[HSE06 on r²SCAN+rVV10 geometries] RP-phase Ba4Sn3O10, fully optimized at 0 GPa (remark: not checked against measurements): energy relative to 3 perovskite BaSnO3 + 1 rock-salt BaO = -467.8 meV per formula unit